Computed values

When the band of the rock of CH3 bonded to Al (mixed with the Al-C stretch of CH3 bonded to Al; 2 modes per cell) at the reacting site before the step Cl* + AlMe2* → AlMe2Cl (earlier: AlMe2Cl monomer dissociates at its bond to Cl) on pristine Ir(111) slab (1.0 nm² per periodic cell) is calculated with PBEsol (remark: not checked against measurements), the infrared intensity (per cell, field normal to the surface) is 1.6 km/mol.
We ran r2SCAN on cobalt interstitial in amorphous Na2Si2O5 (charge state +3, EF at midgap, averaged over the lowest-energy site of each cell) (remark: not checked against measurements; a learned potential made the glass) and found that its solution energy (against bulk Co) is 3.95 eV and its solution energy (against a free Co atom) is -0.68 eV.
We ran PBEsol with a finer k-mesh on r2SCAN+rVV10 geometries on a shorted capacitor of wurtzite AlN (0001) between WSi2(110) electrodes (8 cation planes thick, tetragonal WSi2 strained to fit the film, abrupt single-domain model, polarized from bottom to top, with one N vacancy in the outermost layer at the top interface, one per 75 Å², neutral cell) (remark: not checked against measurements; an electrode reconstructed) and found that its vacancy formation energy (relative to N2 at 0 K, uncorrected) is 3.09 eV.
We ran r2SCAN+rVV10 on r2SCAN geometries on an extra Ir atom in amorphous GeS2 (mean over cells' lowest sites) (remark: not checked against measurements; a learned potential made the glass; the guest binds to a flaw of the glass in some cells) and found that its transition level above valence band (+1/0) is 0.33 eV and its transition level above valence band (0/-1) is 0.64 eV.
When ZnO (P63mc) at a doping level of 2.6×10²¹ cm⁻³ (6.25% substitution of Zn by Ge) (neutral dopant superlattice, lattice fixed at the undoped r2SCAN value, Cs site, without SOC) is calculated with r2SCAN (remark: not checked against measurements), the calculated mean energy of the impurity band in the gap (above the valence band edge) is 0.81 eV, the calculated bottom of the impurity band in the gap (above the valence band edge) is 0.27 eV, the calculated top of the impurity band in the gap (above the valence band edge) is 0.92 eV, the filling of the impurity band in the gap is 100 %, the share on Ge of the impurity band in the gap is 26 % and the share on Ge's neighbors of the impurity band in the gap is 50 %.
We ran optB88-vdW//rev-vdW-DF2 on the ligand dissociation step Al(N(CH3)2)F2_ads → AlF2_ads + N(CH3)2_ads on the Al-terminated NiAl(100) slab (remark: the same calculation in rev-vdW-DF2 missed its lab check) and found that its activation barrier from the adsorbed reactant is 0.86 eV and its energy of the transition state relative to the gas-phase reactant is -2.31 eV.
We ran HSE06 ΔSCF on an O atom (bonded to 1 Si at 1.68 Å and 2 In at 2.11 to 2.29 Å; 2.8 Å from the defect's centre; 0.3 Å into the amorphous SiO2 from the interface) at an O vacancy with added Cl (charge +1; 1.5 Å into the amorphous InGaZnO4 from the interface) in a stack of amorphous SiO2 film on amorphous InGaZnO4 (remark: atoms' shifts narrowly missed their lab check; one small model of the interface; includes this model's interface dipole) and found that its core-level O 1s binding-energy shift (relative to the mean line inside the amorphous InGaZnO4 without the defect) is 1.99 eV.
When the Zr_Ga–V_Ga center in β-gallium sesquioxide (C2/m) (Ga sites: CN = 4 to O, d_avg = 1.84 Å, and CN = 4 to O, d_avg = 1.84 Å, M = 2 μB (q = +2), 1 μB (q = +1)) is calculated with HISS (remark: the same atoms are lower as another defect; one charge is never the lowest (negative U); the pair isn't bound at some charges; such values missed their lab check), the relaxation energy (charge +2, from the geometry of charge +1) is 1.73 eV and the relaxation energy (charge +1, from the geometry of charge +2) is 2.73 eV.
When Se_O in magnesium aluminium oxide spinel is calculated with DD-RSH-CAM (remark: a charge may not be stable; the host's gap may be too wide), the transition level above valence band (+2/+1) is 3.21 eV, the transition level below conduction band (+2/+1) is 6.02 eV, the transition level above valence band (+1/0) is 3.40 eV and the transition level below conduction band (+1/0) is 5.84 eV.
When an isolated Zn adatom at the B-type step (triangular microfacet) on Ru(0001) is calculated with transition-state theory on PBEsol (remark: the same calculation in r2SCAN+rVV10 missed its lab check on barriers), the rate per path of hopping along the step's foot (25 °C) is 540000 s⁻¹, the rate per path of hopping along the step's foot (100 °C) is 1.1e+07 s⁻¹, the rate per path of hopping along the step's foot (250 °C) is 3.7e+08 s⁻¹ and the rate per path of hopping along the step's foot (400 °C) is 2.5e+09 s⁻¹.
When the gas-phase protolysis Pt(CH3)2CpCl + HCl → Pt(CH3)CpCl2 + CH4 is calculated with r2SCAN-D4//ωB97X-D3(BJ) (remark: the same calculation in ωB97M-V missed its lab check on activation energies), the transition-state enthalpy at 298 K (relative to the separated reactants, singlet path, step 2 of 2) is 120.0 kJ/mol.
We ran HSE06 band edges on the r2SCAN+rVV10 line-up on wurtzite Al0.86Sc0.14N(0001) sandwiched between short-circuited Co(0001) electrodes (film thickness 8 cation layers, ordered zigzag chains of the minor cation, hcp Co constrained to the film's in-plane lattice, abrupt junctions, one domain) (remark: this method missed its lab check; an electrode reconstructed) and found that its electron barrier (interface that the polarization points away from) is 2.14 eV, its electron barrier (interface that the polarization points toward) is 2.33 eV, its hole barrier (interface that the polarization points away from) is 2.70 eV and its hole barrier (interface that the polarization points toward) is 2.51 eV.
We ran r2SCAN on N trapped at a vacancy of Ta in Ta2AlC (P63/mmc) (N next to 3 Al and 1 Ta) and found that its shortest N-Al distance is 1.85 Å, its shortest N-Ta distance is 2.06 Å, its distance of N from the nearest ideal Al site (an occupied one) is 1.78 Å and its distance of N from the nearest vacated Ta site is 2.3 Å.
We ran HSE06 on r2SCAN geometries on an O atom (neighbours Ga at 1.87 Å (which has 4 O), Zn at 1.91 Å (3 O), In at 2.18 Å (5 O), In at 2.48 Å (6 O); 2.47 Å from the defect) at an O vacancy (charge +2; the missing O was bonded to 2 In, 1 Ga and 1 Zn; nearest metals In at 2.3 Å, In at 2.3 Å, Ga at 2.3 Å, Zn at 2.4 Å and Ga at 3.6 Å) in a-In–Ga–Zn–O with cation ratio In:Ga:Zn = 3:2:1 (remark: such values missed their lab check; a learned potential made the glass; includes a lasting rearrangement of the glass) and found that its quadrupole coupling C_Q of ¹⁷O is -2.01 MHz and its field-gradient asymmetry η is 0.29.
When a Ga atom (bonded to 4 O; 3.58 Å from the defect) at interstitial H (charge -1; as H on metal; nearest metals Zn at 1.7 Å, Zn at 1.7 Å, Ga at 2.6 Å, Ga at 3.0 Å and Zn at 3.6 Å) in a-In–Ga–Zn–O with cation ratio In:Ga:Zn = 1:3:2 is calculated with r2SCAN (remark: such values missed their lab check; a learned potential made the glass; usually not the lowest form at this charge), the quadrupole coupling C_Q of ⁷¹Ga is 20.0 MHz and the field-gradient asymmetry η is 0.10.
We ran HISS on Ga on Si's site next to Sn on Si's site in diamond cubic Si (Fd-3m) (net spin 1 μB at charge 0 and 0 μB at charge -1) (remark: the pair isn't bound at some charges; such values missed their lab check) and found that its emission width at 0 K (electron capture at charge 0) is 0.17 eV and its emission width at 0 K (hole capture at charge -1) is 0.13 eV.